Computed values

RPBE gives Al at the Σ7 (0001) twist grain boundary in hcp Ru (0.75 solute atoms per nm²) (remark: the same calculation in r2SCAN missed its lab check) a most negative segregation energy among the sites, from the most stable site in bulk Ru (negative = attractive) of -0.52 eV.